{"formula": "Te diffusion along the Σ11 (113)[1-10] symmetric tilt grain boundary in fcc Rh", "xc": "PBEsol", "remark": "the same calculation in r2SCAN missed its lab check", "migration barrier of the pair of substitutional Te and a vacancy on Rh sites (along [1-10]) [eV]": 1.35, "migration barrier of the pair of substitutional Te and a vacancy on Rh sites (along [33-2]) [eV]": 2.28}